Calculated properties

crystal  case  method  remark  result
amorphous InGaZnO4 of low density (5.24 g/cm³)  O atom (neighbours Zn at 1.84 Å (which has 3 O), Ga at 1.86 Å (4 O), Zn at 1.90 Å (4 O); 3.05 Å from the defect) at an O vacancy (charge +2; the missing O was bonded to 2 Ga and 1 Zn; nearest metals Zn at 2.8 Å, Ga at 3.0 Å, Ga at 3.1 Å, Ga at 3.1 Å and Zn at 3.1 Å), 1 eV broadening, energy scale calibrated to ZnO's measured peak  r2SCAN with half a core hole  not checked against measurements; a learned potential made the glass; includes a lasting rearrangement of the glass  σ_peak (O K-edge absorption, 1st of 2 peaks) 1.21 Mb; X-ray absorption cross-section σ at the 2nd of 2 O K-edge peaks 0.54 Mb
reaction Hacac* → acac* + H* on Ru/Si-terminated CsCl-type RuSi(110)  Hacac: acetylacetone (enol), acac: acetylacetonate  harmonic transition-state theory on rev-vdW-DF2  this method missed its lab check on barriers  log10 k_fwd (s⁻¹) at 200 °C 9.0; log10 k_fwd (s⁻¹) at 300 °C 10.1; log10 k_fwd (s⁻¹) at 400 °C 10.8; log10 of the reverse rate coefficient in s⁻¹ per surface site at 300 °C, for unit coverages of the reacting species 7.1; common logarithm of the reaction probability per molecule striking the surface from the gas at 300 °C -2.2